Computed values

* MnTiO2Br2 [Pmm2], +2% biaxial strain in the (001) plane: vdW-DF calculated VBM–CBM gap 0.00 eV
* Na2CdSe2 [Ibam]: PET-OMat-S+D3(BJ) (machine-learned potential) formation energy from the elements -0.88 eV/atom